Simulation summary

ScHf3Fe4 in R-3m
functional: r²SCAN
magnetization M: 0.00 μB per atom

Y2Co5Ni5 in Pmmm
functional: r²SCAN
magnetization M: 0.84 μB per atom